With HSE06 hybrid DFT, we obtain for Sr2Hg2SeS3 (Pm) a calculated electronic band gap of 3.01 eV.
With r2SCAN+rVV10, we obtain for ordered In0.5Al0.5Sb (P-4m2) a volumetric mass density of 5.04 g/cm3, an energy above the convex hull of competing phases of 8 meV atom⁻¹ and a cohesive energy Ec of 3.21 eV/atom.
With HSE06 hybrid DFT, we obtain for NO2Br (Pmmn) a calculated Eg^dir of 3.73 eV.
Calculations on LaIr2GeSi (I4mm) with r2SCAN meta-GGA yield a volumetric mass density of 11.37 g/cm3, an energy above the convex hull of competing phases of -3 meV atom⁻¹ and a total DOS at the Fermi energy of 0.32 per eV per atom.
Calculations on Sr3CuZnN3 (I4mm) with r2SCAN meta-GGA yield a volumetric mass density of 4.87 g/cm3, an energy above the convex hull of competing phases of 58 meV atom⁻¹ and a cohesive energy Ec of 3.74 eV/atom.
With HSE06 hybrid DFT, we obtain for Cs2PdI4Br2 (Imm2) a calculated electronic band gap of 1.00 eV.
Calculations on TaO(AsO4) (P2_12_12_1) with evGW0 from r2SCAN yield an Eg^dir (evGW₀) of 6.34 eV.
Calculations on SrAuSi (P-6m2) with r2SCAN meta-GGA yield a mean atomic volume of 24.5 A^3/atom.
Calculations on LaRu4Bi12 (Im-3) with a learned potential, quasi-harmonic to first order, on a structure that the potential relaxed and DFT didn't yield a linear thermal expansion coefficient αc at 300 K calculated with a machine learning interatomic potential of 11.3 10⁻⁶/K.
Calculations on BaZnSb2 (I4/mmm) with r2SCAN+rVV10 yield an E_form of -0.75 eV/atom.
With r2SCAN+rVV10, we obtain for TiCuBe2 (Fm-3m) (remark: the magnetic order is undecided) a highest magnetic moment on any atom of 0.25 Bohr magnetons, a volume magnetization μ0M of 0.00 T, an unsigned degree of spin polarisation at EF of 0.0 % and an E(lowest non-FM order) − E(FM) of -2 meV per magnetic atom.
With r2SCAN+rVV10, we obtain for PbCu2SnTe3 (Pnma) a magnetization M of 0.00 Bohr magnetons per atom.
With DFT-LDA, we obtain for MoTc3AlB4 (Pmm2) an attenuation length at a wavelength of 30.4 nm from time-dependent DFT of 13.7 nm, an attenuation length at a wavelength of 58.4 nm from time-dependent DFT of 6.2 nm, a R(30.4 nm) from TDDFT of 0.87 % and a R(58.4 nm) from TDDFT of 32.5 %.
Calculations on Ba2Al2I (P6_3/mmc) with r2SCAN meta-GGA yield a bulk resistivity at room temperature of 97.9 uOhm cm.
Calculations on RbZrSe2 (R-3m) with r2SCAN+rVV10 yield an intraband plasma frequency maximised over crystal directions of 4.14 eV and a plasma frequency anisotropy ωp,mid/ωp,min of 4.0.
Calculations on SrMg3Hg (P4/nmm) (wavelength: 300, thickness: 10) with GGA-PBEsol yield a chroma in the L*a*b* color space of 6, a flat-surface absorptance averaged over the solar spectrum of 22 %, a light transmittance τv for a 10-nm-thick layer of 23 % and a spectral width of the hyperbolic region of 0.00 eV.